DFT results

Q: What does DFT (r2SCAN) give for TaMo3 (Immm)?
A: The resistivity at 300 K with current parallel to a is 4.5 μΩ·cm, the resistivity ρ_b at T = 300 K is 4.3 μΩ·cm and the ρ_c(300 K) is 5.3 μΩ·cm.

Q: What does r2SCAN+rVV10 and r2SCAN give for Sr3TeSe2 (P-3m1)?
A: The electron polaron coupling constant α is 1.60, the electron polaron stabilization energy is 39 meV, the polaron mass for electrons is 0.53 m_0, the hole Fröhlich coupling constant is 2.06, the hole polaron binding energy is 50 meV and the effective mass of the hole polaron is 1.1 m_0.

Q: What does r2SCAN+U give for PtCrSbO6 (P42nm)?
A: The highest phonon frequency ω_max is 805 cm-1, the phonon band center is 420 cm-1, the θ_D (from mean phonon frequency) is 807 K, the largest frequency gap in the phonon band structure is 146 cm-1, the zero-point vibrational energy is 78.2 meV atom⁻¹ and the isochoric specific heat capacity (298 K) is 0.340 J/(g K).

Task: estimate the HSE06 with spin–orbit coupling result for electron transport in SbP3O9 (Cc).
Answer: thermopower S with 1e+18 carriers/cm³ at 300 K -586 μV/K, thermopower S with 1e+19 carriers/cm³ at 300 K -389 μV/K, thermopower S with 1e+20 carriers/cm³ at 300 K -205 μV/K and thermopower S with 1e+21 carriers/cm³ at 300 K -73 μV/K

Q: What does hybrid DFT (HSE06) give for O 1s core-level photoemission in aluminium vanadate (AlVO4) (P-1)?
A: The core-level binding energy referenced to the VBM is 526.87 eV.

Q: What does DFT (r2SCAN) give for TbAl3(BO3)4 (R32)?
A: The rms displacement of O along c at 298 K is 0.080 angstrom and the rms thermal displacement of O atoms normal to the c axis at 298 K is 0.068 angstrom.

Q: What does DFT (r2SCAN) give for barium gallate (BaGa2O4) (Cc) (at 300 K)?
A: The frequency ω at which the normalized cumulative κ_L of 100 nm grains reaches 50% is 49 cm-1 and the frequency ω at which the normalized cumulative κ_L of 100 nm grains reaches 90% is 209 cm-1.

Task: estimate the DFT (r2SCAN) result for Co3Sn2S2 (R-3m).
Answer: phonon band center 212 cm-1, θ_D (from mean phonon frequency) 407 K, largest frequency gap in the phonon band structure 45 cm-1, zero-point vibrational energy 39.4 meV atom⁻¹ and isochoric specific heat capacity (298 K) 0.329 J/(g K)